Computed values

## O1-NiO$_2$, biaxially strained by -0.75% in the (0001) plane
DFT (LDA) results
lowest Γ-point phonon frequency excluding acoustic modes (imaginary reported as negative): 513.4 cm^-1